Computed values

P6/mmm NbB2(10-11) on I4/mmm In(101) was studied in r2SCAN+rVV10, where its work of separation equals 1.69 J/m², its shortest distance across equals 2.41 Å and its contact potential equals 0.413 eV.
Within r2SCAN+rVV10, P63/mmc TaS2(0001) on Pm-3n V3Si(111) is found to have a work of separation of 2.99 J/m², a shortest distance across of 2.32 Å and a contact potential of 2.20 eV.
Within r2SCAN+rVV10 with HSE06 band edges, a film of CaHCl(001) on Bi2O2Se(101) is found to have a valence offset (film less substrate) of -2.29 eV and a conduction offset (film less substrate) of 1.69 eV.
Within r2SCAN+rVV10 with HSE06 band edges, a film of Cs2PbCl6(111) on Cs2SnCl6(111) is found to have a valence offset (film less substrate) of -0.0649 eV and a conduction offset (film less substrate) of -1.56 eV.
Within r2SCAN+rVV10, cubic SrZrO3(110) on CuInSe2(101), coincidence cell 2 is found to have a work of separation of 0.794 J/m², a shortest distance across of 2.14 Å and an interface dipole of -1.58 eV.
TiO2(100) [P4_2/mnm] on PbSe(100) was studied in r2SCAN+rVV10, where its work of separation equals 0.320 J/m², its shortest distance across equals 2.93 Å and its interface dipole equals 0.470 eV.
Within r2SCAN+rVV10, NaTaO3(010) covered by Ir(001) is found to have a spacing of 2.49 Å.
Within r2SCAN, Mn2Fe3Si [R-3m, no. 166] is found to have a density of 6.67 g/cm³, an energy above competing phases of 49 meV/atom, a cohesive energy of 4.32 eV/atom and a states at Fermi level of 0.48 per eV per atom.
ML phosphorene on a ZrC(100) electrode was studied in r2SCAN+rVV10, where its unrelaxed work of separation equals 0.727 J/m², its spacing equals 2.97 Å, its work function of the contact equals 4.09 eV and its change of vacuum level on adding the sheet equals 0.432 eV.
Cu2GeS3(010) on CsF(110) was studied in r2SCAN+rVV10, where its work of separation equals 0.577 J/m², its shortest distance across equals 1.79 Å and its interface dipole equals 2.25 eV.
a WS2/MoSSe van der Waals heterostructure was studied in r2SCAN+rVV10, where its binding energy equals 17.8 meV/Å², its spacing equals 3.50 Å and its interface dipole equals 0.0284 eV.
Within r2SCAN, PbHf2O6 [P4_2/mnm, no. 136] is found to have a formation energy of -2.80 eV/atom.
Within r2SCAN+rVV10, Cu(111) on MgSiN2(100) is found to have a shortest distance across of 2.10 Å and an interface dipole of 1.05 eV.
Within r2SCAN+rVV10 with HSE06 band edges, MgO(001) covered by Sb(0001) is found to have an electron barrier of 4.48 eV.
the MnSb(10-10)/NaBr(100) interface, coincidence cell 2 was studied in r2SCAN+rVV10 with HSE06 band edges (remark: this method failed a lab check: a barrier's change between two metals on one substrate), where its electron barrier equals 2.94 eV and its hole barrier equals 2.40 eV.
Within r2SCAN+rVV10 with HSE06 band edges, the Nb4AlC3(0001)/AlInAs2(112) [zincblende (110)] interface (remark: this method failed a lab check: a barrier's change between two metals on one substrate) is found to have an electron barrier of 0.336 eV and a hole barrier of 1.06 eV.